Task: estimate the r2SCAN+rVV10 result for SiH2(NHtBu)2 adsorbed on bare Cu(111) (coverage 0.67 per nm², intact).
Answer: surface deformation energy 0.14 eV, adsorbate strain energy (distortion/interaction analysis) 1.23 eV, adsorbate-surface interaction energy E_int at the adsorbed geometry -3.07 eV and nonlocal dispersion contribution to the adsorption energy -0.86 eV

Q: What does r2SCAN+rVV10 give for the N₂/β-Si₃N₄(0001) adsorption system with site densities of 6.0 per nm² for NH₂ and 6.0 per nm² for NH (coverage 0.67 per nm², intact)?
A: The surface deformation energy is 0.00 eV, the adsorbate strain energy (distortion/interaction analysis) is 0.00 eV, the adsorbate-surface interaction energy E_int at the adsorbed geometry is -0.13 eV, the nonlocal dispersion contribution to the adsorption energy is -0.08 eV, the change in vibrational zero-point energy (ZPE) due to adsorption is 0.02 eV and the harmonic wavenumber of the highest-frequency adsorbate mode is 2421 cm-1.

Task: estimate the r2SCAN+rVV10 result for adsorbed HfF₄ on bare W(110) (coverage 0.88 per nm², intact).
Answer: surface deformation energy 0.34 eV, adsorbate strain energy (distortion/interaction analysis) 2.93 eV, adsorbate-surface interaction energy E_int at the adsorbed geometry -5.45 eV, nonlocal dispersion contribution to the adsorption energy -0.48 eV, change in vibrational zero-point energy (ZPE) due to adsorption 0.03 eV and harmonic wavenumber of the highest-frequency adsorbate mode 636 cm-1

Q: What does r2SCAN+rVV10 give for BEt3 adsorbed on hydroxylated α-Al2O3(0001), with 15.3 bridging OH per nm² (coverage 0.73 per nm², intact)?
A: The surface deformation energy is 0.01 eV, the adsorbate strain energy (distortion/interaction analysis) is 0.02 eV, the adsorbate-surface interaction energy E_int at the adsorbed geometry is -0.78 eV and the nonlocal dispersion contribution to the adsorption energy is -0.46 eV.

Q: What does r2SCAN+rVV10 give for adsorption structure of HBr on dehydrated a-SiO₂ bearing 1.4 free OH nm⁻² and strained, surface-exposed silicon atoms (coverage 0.69 per nm², intact) (remark: one small patch, and a learned potential made the glass; the surface is metastable, as it has a lower form)?
A: The surface deformation energy is 0.10 eV, the adsorbate strain energy (distortion/interaction analysis) is 0.04 eV, the adsorbate-surface interaction energy E_int at the adsorbed geometry is -0.60 eV, the nonlocal dispersion contribution to the adsorption energy is -0.20 eV, the change in vibrational zero-point energy (ZPE) due to adsorption is 0.05 eV and the harmonic wavenumber of the highest-frequency adsorbate mode is 1932 cm-1.

Q: What does r2SCAN+rVV10 give for tBuOH adsorbed on amorphous HfO2 with 6.7 OH per nm² (coverage 0.84 per nm², intact) (remark: one small patch, and a learned potential made the glass)?
A: The surface deformation energy is 0.20 eV, the adsorbate strain energy (distortion/interaction analysis) is 0.03 eV, the adsorbate-surface interaction energy E_int at the adsorbed geometry is -1.45 eV and the nonlocal dispersion contribution to the adsorption energy is -0.46 eV.

Task: estimate the r2SCAN+rVV10 result for (2,4-dimethylpentadienyl)(ethylcyclopentadienyl)ruthenium adsorbed on bare θ-TaN(0001), ending in Ta (coverage 1.12 per nm², intact) (remark: the program warned about an electronic state; partly dissociated, with a bond stretched by over 18%; the surface is metastable, as it has a lower form; at best metastable, as a reacted form is lower in r2SCAN+rVV10).
Answer: surface deformation energy 0.46 eV, adsorbate strain energy (distortion/interaction analysis) 9.28 eV, adsorbate-surface interaction energy E_int at the adsorbed geometry -15.27 eV and nonlocal dispersion contribution to the adsorption energy -1.41 eV

Task: estimate the r2SCAN+rVV10 result for HfCl₄ adsorption on AlN(0001) with F coverage of three quarters relative to the top Al atoms (coverage 1.00 per nm², intact) (remark: the slab has an unscreened polarization field; a bond of the surface opens).
Answer: surface deformation energy 1.63 eV, adsorbate strain energy (distortion/interaction analysis) 1.38 eV, adsorbate-surface interaction energy E_int at the adsorbed geometry -6.42 eV, nonlocal dispersion contribution to the adsorption energy -0.50 eV, change in vibrational zero-point energy (ZPE) due to adsorption 0.03 eV and harmonic wavenumber of the highest-frequency adsorbate mode 405 cm-1

Q: What does r2SCAN+rVV10 give for acetylacetone (enol) adsorbed on hydroxylated rutile SnO2(110), with 4.7 terminal OH and 4.7 bridging OH per nm² (coverage 0.78 per nm², intact)?
A: The surface deformation energy is 0.09 eV, the adsorbate strain energy (distortion/interaction analysis) is 0.02 eV, the adsorbate-surface interaction energy E_int at the adsorbed geometry is -0.89 eV and the nonlocal dispersion contribution to the adsorption energy is -0.42 eV.

Q: What does r2SCAN+rVV10 give for SiH(NMe2)3 adsorbed on Si(100)-(2×1), with one OH and one H on each dimer, and every OH on the same side of the row (coverage 0.85 per nm², intact)?
A: The surface deformation energy is 0.22 eV, the adsorbate strain energy (distortion/interaction analysis) is 0.20 eV, the adsorbate-surface interaction energy E_int at the adsorbed geometry is -1.23 eV and the nonlocal dispersion contribution to the adsorption energy is -0.45 eV.

Task: estimate the r2SCAN+rVV10 result for CF₄ on the unhydroxylated, clean rutile TiO₂(110) slab (coverage 0.87 per nm², intact).
Answer: surface deformation energy 0.02 eV, adsorbate strain energy (distortion/interaction analysis) 0.02 eV, adsorbate-surface interaction energy E_int at the adsorbed geometry -0.47 eV, nonlocal dispersion contribution to the adsorption energy -0.24 eV, change in vibrational zero-point energy (ZPE) due to adsorption 0.02 eV and harmonic wavenumber of the highest-frequency adsorbate mode 1291 cm-1

Task: estimate the r2SCAN+rVV10 result for atomic N adsorbed on fluorinated bixbyite Y2O3(111), with 3.1 bridging F per nm² (coverage 0.52 per nm²) (remark: a bond of the surface opens).
Answer: surface deformation energy 2.57 eV, adsorbate-surface interaction energy E_int at the adsorbed geometry -4.44 eV, nonlocal dispersion contribution to the adsorption energy -0.10 eV, change in vibrational zero-point energy (ZPE) due to adsorption 0.10 eV and harmonic wavenumber of the highest-frequency adsorbate mode 1178 cm-1

Task: estimate the r2SCAN+rVV10 result for GaEt3 adsorbed on bare C54-TiSi2(001) (coverage 0.64 per nm², intact) (remark: the thin slab distorts; the surface is metastable, as it has a lower form; at best metastable, as a reacted form is lower in r2SCAN+rVV10).
Answer: surface deformation energy 0.24 eV, adsorbate strain energy (distortion/interaction analysis) 1.17 eV, adsorbate-surface interaction energy E_int at the adsorbed geometry -3.48 eV and nonlocal dispersion contribution to the adsorption energy -0.68 eV

Q: What does r2SCAN+rVV10 give for HfCp(NMe2)3 adsorbed on Ru(0001), with a full layer of H in fcc hollows (coverage 0.99 per nm², intact) (remark: at best metastable, as a reacted form is lower in r2SCAN+rVV10)?
A: The surface deformation energy is 0.01 eV, the adsorbate strain energy (distortion/interaction analysis) is 0.18 eV, the adsorbate-surface interaction energy E_int at the adsorbed geometry is -1.19 eV and the nonlocal dispersion contribution to the adsorption energy is -0.92 eV.

Task: estimate the r2SCAN+rVV10 result for MoO₂Cl₂ on O-terminated TiN(111), with 1 ML O in the next-layer N sites and 1/3 of the O atoms capped by H (coverage 1.08 per nm², intact) (remark: an idealized termination).
Answer: surface deformation energy 0.41 eV, adsorbate strain energy (distortion/interaction analysis) 0.66 eV, adsorbate-surface interaction energy E_int at the adsorbed geometry -2.30 eV, nonlocal dispersion contribution to the adsorption energy -0.38 eV, change in vibrational zero-point energy (ZPE) due to adsorption 0.01 eV and harmonic wavenumber of the highest-frequency adsorbate mode 910 cm-1

Q: What does r2SCAN+rVV10 give for HfCp2Cl2 adsorbed on diamond(100)-(2×1), with one H on each dimer atom (coverage 0.99 per nm², intact)?
A: The surface deformation energy is 0.00 eV, the adsorbate strain energy (distortion/interaction analysis) is 0.00 eV, the adsorbate-surface interaction energy E_int at the adsorbed geometry is -0.60 eV and the nonlocal dispersion contribution to the adsorption energy is -0.52 eV.

Task: estimate the r2SCAN+rVV10 result for Pt(MeCp)Me3 adsorbed on hydroxylated monoclinic ZrO2(-111), with 4.5 bridging OH per nm² (coverage 0.75 per nm², intact).
Answer: surface deformation energy 0.07 eV, adsorbate strain energy (distortion/interaction analysis) 0.03 eV, adsorbate-surface interaction energy E_int at the adsorbed geometry -1.03 eV and nonlocal dispersion contribution to the adsorption energy -0.53 eV

Q: What does r2SCAN+rVV10 give for H₂O on unpassivated GaAs(110) (coverage 0.74 per nm², intact)?
A: The surface deformation energy is 0.14 eV, the adsorbate strain energy (distortion/interaction analysis) is 0.01 eV, the adsorbate-surface interaction energy E_int at the adsorbed geometry is -1.12 eV, the nonlocal dispersion contribution to the adsorption energy is -0.11 eV, the change in vibrational zero-point energy (ZPE) due to adsorption is 0.09 eV and the harmonic wavenumber of the highest-frequency adsorbate mode is 3553 cm-1.

Task: estimate the r2SCAN+rVV10 result for adsorbed ClF₃ on 4H-SiC(0001):OH with every surface Si site bearing one OH (coverage 1.02 per nm², intact) (remark: an idealized termination).
Answer: surface deformation energy 0.15 eV, adsorbate strain energy (distortion/interaction analysis) 0.03 eV, adsorbate-surface interaction energy E_int at the adsorbed geometry -0.71 eV, nonlocal dispersion contribution to the adsorption energy -0.20 eV, change in vibrational zero-point energy (ZPE) due to adsorption 0.02 eV and harmonic wavenumber of the highest-frequency adsorbate mode 703 cm-1